When the Ag-In-Bi compound AgInBi (F-43m) is calculated with r2SCAN+rVV10, the Re ε_r at 633 nm wavelength is -19 and the imaginary dielectric function ε_2(633 nm) is 13.

We ran DFT (r2SCAN) on ScUSe3 (Cmcm) and found that its unscreened plasma frequency is 0.47 eV, its r.m.s. Fermi speed is 1.52 ×10⁵ m/s, its figure of merit ρ_0λ is 390 ×10⁻¹⁶ Ω m², its minimum plasma frequency is 0.25 eV, its ω_p,max is 0.70 eV and its ρ × λ (best axis) is 173 ×10⁻¹⁶ Ω m².

When strontium yttrium gold sulfide (SrYAuS3) (Cmcm) is calculated with DFT (r2SCAN), the m_e* along a is 0.48 m_0, the m_e* along b is 0.80 m_0 and the electron effective mass along [001] is 0.80 m_0.

When the Nb-Fe-Ni-Ir compound NbFeNiIr (Pmmm) is calculated with DFT (r2SCAN), the modulus of elasticity in shear is 119 GPa, the Young's modulus is 304 GPa, the Poisson's ratio ν is 0.28, the D_calc is 12.4 g cm⁻³, the bulk modulus B is 231 GPa and the universal anisotropy index A^U is 0.66.

We ran hybrid DFT (HSE06) on Cs4HBrCl2 (P2/m) and found that its calculated band-gap energy is 4.3 eV.

We ran DFT (r2SCAN) on the Zr-Ga compound Zr5Ga (P-62m) and found that its Zr 4d orbital occupancy per atom is 3.1, its centroid of the occupied Zr 4d PDOS (E_F = 0) is -1.50 eV, its Ga 4s orbital occupancy per atom is 1.2, its centroid of the occupied Ga 4s PDOS (E_F = 0) is -6.66 eV, its Ga 4p orbital occupancy per atom is 2.4 and its centroid of the occupied Ga 4p PDOS (E_F = 0) is -2.39 eV.

We ran DFT (r2SCAN) on cesium manganese rhodium hydride (Cs2MnRhH6) (P-3m1) and found that its unscreened plasma frequency is 0.59 eV, its r.m.s. Fermi speed is 1.28 ×10⁵ m/s, its figure of merit ρ_0λ is 209 ×10⁻¹⁶ Ω m², its minimum plasma frequency is 0.46 eV, its ω_p,max is 0.79 eV and its ρ × λ (best axis) is 137 ×10⁻¹⁶ Ω m².

When the Cs-Tl-Bi compound Cs2TlBi (P2_1/m) is calculated with r2SCAN+rVV10, the m_e* along b is 0.47 m_0, the conduction-band effective mass at 5° from the a axis is 1.0 m_0 and the effective mass of electrons at an angle of 5° to the normal of the ab plane is 1.2 m_0.